transition-state theory on optB88-vdW//r2SCAN+rVV10 gives HfCl4 adsorbed on a full inhibitor layer of aniline (bound by aniline → C6H6N* + ½ H2; 1.9 per nm²), less one molecule per cell, on bare Ru(0001) (1.57 nm² cell, gas at 10 Pa) (remark: not checked against measurements; with estimated vibrations) a log10 of the equilibrium fractional coverage by the intact molecule, ignoring reactions (250 °C) of 0.0. r2SCAN ΔSCF on r2SCAN+rVV10 geometries gives a surface Ru atom (bonded to 6 Al and 4 Ru, and to F of the adsorbate; level with the adsorbate-free surface's top heavy atom) beside intact adsorbed WF6 on pristine RuAl(110) (coverage 1.00 × 10¹⁴ cm⁻²) (remark: its lab check passed, but had no case like this; partly dissociated, with a bond stretched by over 18%; at best metastable, as a reacted form is lower) a core-level Ru 3d5/2 binding-energy shift (relative to the substrate's own line) of -0.04 eV, an initial-state part of the Ru 3d5/2 shift (relative to the substrate's own line) of 0.05 eV and a final-state (screening) part of the Ru 3d5/2 shift (relative to the substrate's own line) of -0.09 eV. DD-r2SCAN gives the vacancy-vacancy pair (VC–VSi) in 4H-SiC (P63mc, hexagonal) (C_h–Si_k site pair, total magnetization 0 μ_B (q = -2) and 1 μ_B (q = -3)) (remark: such values missed their lab check) a relaxation energy (charge -2, from the geometry of charge -3) of 0.49 eV, a Huang Rhys factor (charge -2, from the geometry of charge -3) of 12, an effective phonon energy (charge -2, along the -2/-3 configuration coordinate) of 37 meV, a relaxation energy (charge -3, from the geometry of charge -2) of 0.50 eV, a Huang Rhys factor (charge -3, from the geometry of charge -2) of 11 and an effective phonon energy (charge -3, along the -2/-3 configuration coordinate) of 39 meV. LAK on r2SCAN geometries predicts that an O atom (bonded to 1 In, 1 Ga and 1 Zn; 3.60 Å from the defect) at an O vacancy holding one H (charge -1; as H on metal; the missing O was bonded to 1 In, 1 Ga and 2 Zn; nearest metals Ga at 1.5 Å, In at 1.9 Å, Zn at 2.2 Å, In at 3.0 Å and In at 3.6 Å) in a-InGaZnO (In:Ga:Zn = 2:1:2) (remark: such values missed their lab check; a learned potential made the glass; metals trap two of the electrons, and in HSE06 such forms are almost never as stable as charge +1) has a quadrupole coupling C_Q of ¹⁷O of 4.45 MHz. DFT (r2SCAN) gives a freestanding (111) thin film (t = 3.07 nm) of CoSi2 (Fm-3m, cubic) (30 atomic planes, both surfaces ending in Si 0.77 Å above the adjacent Co plane as cut, ordered N overlayer adsorbed on the upper surface at a coverage of 8.2 atoms nm⁻²) (remark: the adsorbed layer is unstable against desorbing as molecules) a relaxed interlayer spacing (layers 1 and 2 from the top) of 0.991 Å, a relaxed interlayer spacing (layers 2 and 3 from the top) of 0.777 Å and a relaxed interlayer spacing (layers 3 and 4 from the top) of 1.503 Å. HSE06 on r2SCAN geometries predicts that an O atom (bonded to 2 In and 1 Zn; 2.97 Å from the defect) at interstitial H (charge +1; as a hydroxyl; nearest metals Ga at 2.4 Å, In at 2.7 Å, Ga at 2.8 Å, In at 2.8 Å and In at 2.8 Å) in a-InGaZnO (In:Ga:Zn = 4:2:3) (remark: such values missed their lab check; a learned potential made the glass) has a quadrupole coupling C_Q of ¹⁷O of 6.25 MHz. ωB97X-D3(BJ) gives gaseous RhBr⁺ (quartet, cation of: rhodium monobromide) a Hirshfeld charge on the Rh atom of 0.84 e, a Hirshfeld charge on the Br atom of 0.16 e, a Hirshfeld spin population on the Rh atom of 2.30 and a Hirshfeld spin population on the Br atom of 0.70. DFT (r2SCAN) gives an O atom (bonded to 2 Ga and 1 Zn; 2.99 Å from the defect) at interstitial H (charge -1; as H on metal; nearest metals In at 1.8 Å, Ga at 1.9 Å, Zn at 3.3 Å, In at 3.4 Å and In at 3.4 Å) in a-InGaZnO (In:Ga:Zn = 2:2:1) (remark: not checked against measurements; a learned potential made the glass; usually not the lowest form at this charge; includes a lasting rearrangement of the glass; without the cell's charged background, about 0.2 eV higher per unit of positive charge; with the core hole its sign may differ) an initial-state O 1s binding-energy shift (relative to its element's mean in the defect-free film) of -0.15 eV and an initial-state O 1s binding-energy shift (relative to the same atom without the defect) of -0.01 eV. r2SCAN on r2SCAN+rVV10 geometries predicts that a surface Zn atom (bonded to 3 O, and to Cl of the adsorbate; 1.4 Å below the adsorbate-free surface's top heavy atom; one of 3 alike) beside reacted BCl3 (split into BCl (on O) and 2 × Cl (on Zn)) on hydroxylated wurtzite ZnO(0001) surface with 5.6 OH per nm² in bridge sites (coverage 0.92 × 10¹⁴ cm⁻²) (remark: the slab has an unscreened polarization field; other products may be lower) has a Bader charge of Zn (ground state) of 1.25 e, a Bader charge of Zn (with the core hole, counting its charge) of 1.82 e and a range of the initial-state Zn 2p3/2 shifts over the like atoms (highest less lowest) of 0.15 eV. RPBE gives atomic F adsorbed on bare cubic TaN(100), distorted (coverage of 0.65 × 10¹⁴ cm⁻²) (remark: distant slab atoms move, so it may depend on the cell's size; the thin slab distorts; the surface is metastable, as it has a lower form) a shortest bond from adsorbate F to surface Ta of 1.94 Å. hybrid DFT (HSE06) gives silver on the silicon site (AgSi) in β-Si3N4 (total magnetization (μB): 3 for q = 0, 2 for q = -1) a mass-weighted displacement ΔQ between the charge states (0/-1) of 1.60 amu^½ Å and a largest displacement of an atom between the charge states (0/-1) of 0.12 Å. r2SCAN+rVV10 gives (001)-oriented polar orthorhombic ZrO2 (space group Pca2_1) between short-circuited carbon-terminated TaC(111) electrodes (8 cation planes thick, rock-salt TaC strained to fit the film, abrupt single-domain model, polarization counted from cubic fluorite, at the interface that the polarization points toward) (remark: not checked against measurements; an electrode reconstructed; the film reconstructed here) an areal density of contacts from the film's O to the electrode's C of 5.0 per nm², a shortest length of contacts from the film's O to the electrode's C of 1.38 Å, a mean length of contacts from the film's O to the electrode's C of 1.39 Å, an areal density of contacts from the film's Zr to the electrode's C of 17.5 per nm², a shortest length of contacts from the film's Zr to the electrode's C of 2.22 Å and a mean length of contacts from the film's Zr to the electrode's C of 2.52 Å. harmonic transition-state theory on rev-vdW-DF2 gives BCl* → B* + Cl* on Co(0001) (remark: this method missed its lab check on barriers) a log10 of the forward rate constant in s⁻¹ (200 °C) of 2.1, a log10 of the forward rate constant in s⁻¹ (300 °C) of 3.9, a log10 of the forward rate constant in s⁻¹ (400 °C) of 5.1 and a log10 of the backward rate constant in s⁻¹ (300 °C, per site at unit coverages) of 6.4. HSE06 ΔSCF on r2SCAN geometries predicts that a vacancy of O next to a vacancy of O in InGaZnO4 (P2/m) (Ga and Zn ordered in rows, charge +2, on the O site with 1 Zn at 1.98 Å and 3 In at 2.15 to 2.17 Å, atom: Zn with 4 O at 1.89 to 2.09 Å, 2.2 Å from the defect) (remark: such values missed their lab check, which had only other elements) has a core-level Zn 2p binding-energy shift (relative to the perfect crystal) of 0.89 eV. ωB97X-D3(BJ) gives an intermediate of the gas-phase ligand exchange HfCl4 + AlH3 → HfHCl3 + AlH2Cl (singlet, with both the old and the new bonds) an entropy at 298 K and 1 bar relative to the separated reactants of -143.2 J/(mol K), a Hf-Al distance (additional bond between the two reactants) of 2.74 Å, a Hf-Al Mayer bond order (additional bond between the two reactants) of 0.39, a Hf-H distance (additional bond between the two reactants) of 2.11 Å, a Hf-H Mayer bond order (additional bond between the two reactants) of 0.34 and a total Hirshfeld charge on the first reactant's atoms of -0.10 e. r2SCAN+rVV10 predicts that wurtzite ZnO with Ca on 8.33% of the cation sites ((0001) film at -3% biaxial strain, one quasi-random Zn44Ca4O48 cell) (remark: not checked against measurements) has a static permittivity perpendicular to c (at fixed strain) of 8.26 and a static permittivity along c (at fixed strain) of 8.89.